DFT results

H interstitial near the m-ZrO$_2$(001)/a-SiO$_2$ interface, 0.1 Å into the amorphous SiO2 from interface 1, bonded to 1 O at charge +1, bonded to 1 Si + 1 Zr at charge -1; HSE06 (remark: one site in one model; one charge is only metastable; the H stays a proton, with its electrons on the stack's own atoms; a charge may be bound only by the small cell; this method missed its lab check); transition level above valence band of monoclinic ZrO2 (+1/0) 5.22 eV; transition level below conduction band of monoclinic ZrO2 (+1/0) -0.01 eV; transition level above valence band of amorphous SiO2 (+1/0) 5.76 eV; transition level below conduction band of amorphous SiO2 (+1/0) 1.72 eV